Calculated properties

Q: What does HSE06 hybrid DFT give for ScGa2O4 in C2/m, #12?
A: The calculated band gap is 4.1 eV.

Task: estimate the HSE06 hybrid DFT result for Mg2Si5O12 in P2/c, #13.
Answer: calculated band gap 6.9 eV

Task: estimate the HSEsol result for BaLaHfIrS6 in P21.
Answer: calculated band gap 1.6 eV

Task: estimate the r2SCAN meta-GGA result for Ca2Y in P-3m1, #164.
Answer: calculated band gap 0.0 eV